Formula & Case & Method & Remark & min. O-La bond distance [Å] & d$_{max}$(O–La) [Å] \\
\hline
bare hexagonal La$_2$O$_3$(0001) surface & surface O atom (bonded to 4 La; 0.9 Å below the adsorbate-free surface's top heavy atom) beside reacted HBr (split into Br (on La) and H (on O)), coverage 0.83 × 10¹⁴ cm⁻² & r2SCAN+rVV10 & other products may be lower & 2.33 & 2.57 \\